DFT results

We ran RPBE on rescaled r2SCAN geometries on a freestanding 0.85-nm-thick (11-20)-oriented thin film of Al3Ir in #194 (4 atomic layers, 300 K, current along [1-100]) (remark: not checked against measurements) and found that its width-normalised Sharvin conductance G_Sh/W is 4.42 G₀/nm, its area-normalized ballistic conductance is 0.397 ×10¹⁵ S/m², its conductance per unit cross section relative to bulk in the ballistic limit is 1.56 and its relative conductivity σ/σ_bulk (constant-τ approximation, same τ for both) is 1.44.
We ran rev-vdW-DF2 + harmonic transition-state theory on near-surface O out-diffusion in Ru(10-10) (the most weakly bound atom of an adsorbed layer of 4.3 O atoms/nm² (3 per cell), with the others left on the surface, from its most stable site up to 2.15 Å deep to that on the surface) (remark: not checked against measurements; rough, as the saddle is mainly a motion of other atoms; the saddle leads to a state with another adatom moved; almost no barrier, so only a formal rate) and found that its log₁₀[k(200 °C)/s⁻¹] is 12.9, its log₁₀[k(300 °C)/s⁻¹] is 12.9 and its log₁₀[k(400 °C)/s⁻¹] is 12.9.
When the exit-channel complex of the gas-phase TiHF3 + AlH3 → TiH2F2 + AlH2F ligand exchange (singlet) is calculated with ωB97M-V//ωB97X-D3(BJ) (remark: not checked against measurements), the ΔH_298 with respect to the isolated reactants is -110.4 kJ/mol.
When Mg_Ta in Ta2AlC in #194 is calculated with r2SCAN meta-GGA (remark: not checked against measurements), the defect formation energy of dissolved Mg, chemical potentials fixed by bulk Mg and bulk Ta is 1.50 eV.
We ran DD-r2SCAN on a nearest-neighbor Vac_Al–Vac_N pair in aluminium nitride (net spin 1 μB at charge +1 and 0 μB at charge 0, in a metastable form at charge 0) (remark: such values missed their lab check) and found that its E_em^vert (e⁻ capture, initial q = +1) is 3.49 eV, its E_abs for electron photoemission to the conduction band from q = 0 (vertical) is 5.17 eV, its classical (Franck-Condon) emission energy for radiative hole capture at charge 0 is 1.48 eV and its vertical excitation energy from the VBM to the defect level, initial charge state +1 is 3.16 eV.
We ran r2SCAN-D4/SMD//B3LYP-D4 on titanium–oxygen bond rupture by H2O2 in water, with the oxygen–oxygen bond preserved, for the TiF3–OSi(OH)3 cluster representing titanium silicate (3 further explicit waters, etchant at 1 mol/L, a path on which the metal first binds the new group) (remark: this method missed its lab check; in ωB97M-V/SMD it lies below a neighboring minimum, so is no barrier from that side; includes the metal's uptake of water; the metal may hold too few waters; forms with a further bridge, which can be much lower, were left out) and found that its ΔG of TS2 vs. separated reactants (H transfer, 25 °C) is -26.5 kJ/mol, its Gibbs free energy of TS3 (H transfer) relative to the separated reactants at 25 °C is -39.7 kJ/mol and its G(TS4) − G(separated reactants) for H transfer at 25 °C is -42.1 kJ/mol.
When anatase TiO2 (I41/amd) doped with Sn on 1.56% of the Ti sites (4.6×10²⁰ cm⁻³) (periodic array of neutral dopants, at the undoped r2SCAN lattice, no spin-orbit coupling) is calculated with LAK on r2SCAN geometries (remark: not checked against measurements), the number of free carriers per dopant atom in the host bands is 0.00.
We ran r2SCAN+rVV10 on one triplet O2 molecule in amorphous phase of La2Si2O7 (at one cell's lowest site, centred 2.32 Å from the nearest atom of the undisturbed glass, closest contact O to O 2.76 Å, at rest) (remark: a learned potential made the glass; bonds of the glass change; the search can miss sites where the gas takes an electron or reacts) and found that its atoms-in-molecules (AIM) net molecular charge is -0.08 e, its integrated spin density on the molecule divided by the free-molecule value is 0.96, its molecular bond distance d_mol is 1.230 Å, its largest shift in position of a host atom is 1.32 Å, its E_strain (glass) is 0.35 eV and its deformation energy E_def remaining after guest removal is 0.28 eV.